Computed values

Q: What does r2SCAN meta-GGA give for monoclinic ordered Mg0.75Zn0.25O (space group Cm) (remark: signs depend on the cell's orientation)?
A: The piezoelectric coefficient d11 is -12.1 pC/N, the piezoelectric coefficient d12 is 8.2 pC/N, the piezoelectric coefficient d13 is 0.2 pC/N, the piezoelectric coefficient d15 is -26.1 pC/N, the piezoelectric coefficient d24 is 3.7 pC/N and the piezoelectric coefficient d26 is 6.6 pC/N.